{"compound": "alpha-quartz silicon(IV) oxide", "space_group": "P3_221, #154", "system": "Li(i)–C(Si) complex, charge -1, C1 symmetry", "method": "PBEsol at r²SCAN's lattice", "average C–O bond length over 2 bonds to the defect C [Å]": 1.345}
{"compound": "amorphous InGaZnO4", "system": "O atom (bonded to 2 In, 1 Ga and 1 Zn; 3.89 Å from the defect) at interstitial H (charge -1; as H on metal; nearest metals Ga at 1.5 Å, Zn at 2.3 Å, Ga at 2.5 Å, Ga at 2.9 Å and Zn at 3.0 Å)", "method": "HSE06 on r²SCAN geometries", "remark": "such values missed their lab check; a learned potential made the glass; the structure isn't a minimum in HSE06; usually not the lowest form at this charge", "¹⁷O quadrupole coupling constant (C_Q) [MHz]": 1.86}
{"compound": "diamond cubic Si", "space_group": "Fd-3m", "system": "interstitial C next to interstitial N, charge 0, Cs symmetry, local vibrational mode: the 2nd highest of 6, shared by the defect's N and C", "method": "r2SCAN", "harm. freq. [cm^-1]": 1000, "harmonic mode frequency ω (64-site supercell, Brillouin zone sampled at one point) [cm^-1]": 1011, "harmonic vibrational frequency with the defect's ¹⁴N replaced by ¹⁵N [cm^-1]": 978, "vibrational frequency in the harmonic approximation with the defect's C labelled as ¹³C rather than ¹²C [cm^-1]": 989}
{"compound": "hydroxylated (0001) face of hexagonal La2O3 at an areal OH density of 10.0 nm⁻²", "system": "(dimethylamino)trimethylsilane adsorbed, 1.20 nm² cell", "method": "rev-vdW-DF2//r²SCAN+rVV10", "remark": "not checked against measurements; the slab has a lower form; the surface has many forms, and lower ones may exist", "E_ads of the molecule (negative = bound) [eV]": -0.67}
{"compound": "In-Ga-Zn oxide (amorphous, 2:1:2 metal atomic ratio)", "system": "O atom (neighbours Ga at 2.00 Å (which has 5 O), In at 2.15 Å (4 O), In at 2.28 Å (6 O), In at 2.41 Å (6 O); 3.18 Å from the defect) at an O vacancy (charge +1; the missing O was bonded to 2 In and 1 Ga; nearest metals In at 1.7 Å, In at 2.1 Å, Ga at 2.1 Å, Ga at 3.2 Å and Zn at 3.4 Å)", "method": "LAK on r²SCAN geometries", "remark": "not checked against measurements; a learned potential made the glass; it may ionize in a larger cell; this form is never the stable one in HSE06", "contact hyperfine parameter for O-17 [MHz]": -55.7, "¹⁷O HFC tensor principal value of least magnitude [MHz]": -43.9, "¹⁷O hyperfine principal value (intermediate in magnitude) [MHz]": -44.1, "largest-magnitude principal value of the ¹⁷O hyperfine tensor [MHz]": -79.1}
{"compound": "first transition state in the aqueous cleavage of the Si-Ge bond of Si(GeH3)(OH)2-GeH3 (a cluster model of SiGe) by HF2⁻ with NH4⁺", "system": "3 further explicit waters, etchant at 1 mol/L, its parts already together, associative path; at this point: Si-F forms", "method": "B3LYP-D4/C-PCM", "interatomic distance r(Si-Ge) for the bond to the departing group [Å]": 2.390, "imag. freq. (abs. value) [cm^-1]": 79, "forming Si–F bond distance [Å]": 2.227, "attack angle relative to the bond to the leaving group [deg]": 80}
{"compound": "the gas-phase dissociative ionization e⁻ + GeH3(OiPr) → GeH2(OiPr) + H⁺ + 2 e⁻", "method": "B2GP-PLYP-D3(BJ)//ωB97X-D3(BJ)", "remark": "not checked against measurements", "thermochemical threshold Eth(0 K) [eV]": 17.00}
{"compound": "CH2C(O)CHC(CH2)O* → CH2CCHC(CH2)O* + O* on Mo(111)", "method": "rev-vdW-DF2", "remark": "this method missed its lab check", "Ea from the adsorbed reactant [eV]": 0.75}
{"compound": "CH3CH2CH3 adsorbed on Si-terminated NbSi2(10-12)", "method": "detailed balance with unit sticking on optB88-vdW//rev-vdW-DF2", "remark": "the same calculation in rev-vdW-DF2 missed its lab check on binding energies", "log10 k_des (s⁻¹) at 200 °C": 11.3, "log10 k_des (s⁻¹) at 300 °C": 11.9, "log10 k_des (s⁻¹) at 400 °C": 12.2}
{"compound": "amorphous HfO2 with 6.7×10¹⁴ OH/cm²", "system": "reaction O-[C3H9Si]* + Hf(OtBu)4 → O-Hf(OtBu)3* + [C3H9Si]OtBu (Hf(OtBu)4 = tetrakis(tert-butoxo)hafnium) at a full inhibitor layer of (dimethylamino)trimethylsilane (bound by SiMe3(NMe2) + H* → SiC3H9* + C2H7N; 2.5 per nm²), less one molecule per cell,, 1.19 nm² cell", "method": "HSE06-D3(BJ)//r²SCAN+rVV10", "remark": "not checked against measurements; one patch of a glass that a learned potential made; the separated products may be too high", "ΔE, separated reactants → separated products [eV]": -0.43}
{"compound": "the reaction Ru(cymene)(chd)* → Ru(cyclo[CH2CHCHCHCHCH])(cymene)* + H* on Ru(0001) precovered with 10.1 H per nm²", "system": "1.59 nm² cell, chd: 1,3-cyclohexadiene, cymene: p-cymene", "method": "r²SCAN+rVV10//rev-vdW-DF2", "remark": "the same calculation in rev-vdW-DF2 missed its lab check on clean surfaces' barriers; the search may have missed a lower arrangement of the layer", "Ea from the adsorbed reactant [eV]": 0.77, "transition-state energy relative to that on the clean surface, both referenced to the gas phase [eV]": 0.33}
{"compound": "(110) face of rutile GeO2 without adsorbates", "system": "reaction Ge* + HCOOH(g) → Ge(HCOO)* + H* (on O) at a top Ge atom (originally bonded to 5 O), 1.43 nm² cell", "method": "RPBE//r²SCAN+rVV10", "remark": "not checked against measurements; sensitive to the slab's thickness", "reaction energy of the ligand's uptake [eV]": -1.04}
{"compound": "removal of one neutral hydrogen atom from CF3CH2I⁺ in vacuum to leave CF3CHI⁺", "system": "parent molecule: 1,1,1-trifluoro-2-iodoethane", "method": "ωB97M-V//ωB97X-D3(BJ)", "remark": "not checked against measurements", "E_diss at 0 K [eV]": 3.40}
{"compound": "amorphous SiO2 film on amorphous InGaZnO4", "system": "O atom (bonded to 1 H at 0.97 Å, 1 Si at 1.65 Å and 1 In at 2.30 Å; bonded to the added H; 1.0 Å into the amorphous SiO2 from the interface) at interstitial H (charge +1; 1.8 Å into the amorphous SiO2 from the interface) in a stack", "method": "HSE06", "remark": "one small model of the interface; includes a wider rearrangement of the stack", "ground-state intrinsic atomic orbital (IAO) charge on the oxygen atom [e]": -0.78}
{"compound": "BaPdGe3", "space_group": "I4mm, #107", "system": "r2SCAN structure", "method": "LAK", "ρ₀λ product along a (constant mean free path approximation) [×10⁻¹⁶ Ω m²]": 14.2, "product of bulk resistivity and electron mean free path for current along c, with constant mean free path [×10⁻¹⁶ Ω m²]": 22.0, "resistivity-mean free path product ρλ in the constant-λ approximation (from the orientationally averaged conductivity) [×10⁻¹⁶ Ω m²]": 16.1}
{"compound": "gas-phase reaction GaHBr2 → GaHBr + Br", "method": "a collision-limit estimate on r²SCAN-D4//PBE0-D3(BJ)", "remark": "not checked against measurements", "upper bound on log10(k∞/s⁻¹) at 200 °C": -22.8, "upper bound on log10(k∞/s⁻¹) at 300 °C": -15.9, "upper bound on log10(k∞/s⁻¹) at 400 °C": -11.0}